Simulation summary

Formula & Space group & Functional & Result \\
\hline
GdTbAg2Te4 & Cmm2 & r2SCAN+rVV10 & total magnetic moment without the Tb 4f contribution 0.00 μB per formula unit \\
K$_{3}$CeTb$_{2}$S$_{6}$ & C2/m & r2SCAN+rVV10 & total magnetic moment without the Tb 4f contribution 1 μB per formula unit; magnetic polarization J without the 4f moments of terbium 0.037 T \\
GdTbCu2O2Te2 & P4mm & r²SCAN & total magnetic moment without the Tb 4f contribution 0.00 μB per formula unit \\